Formula & System & Method & Remark & Adlayer penetration energy, referenced to the gas-phase molecule [eV] \\
\hline
Al(CH3)2Cl adsorbed on the CH3-precovered Al-terminated θ-CuAl2(001) surface (6.8 CH3/nm²) & surface cell area 1.46 nm² & RPBE//rev-vdW-DF2 & a rough estimate, and no saddle & 1.61 \\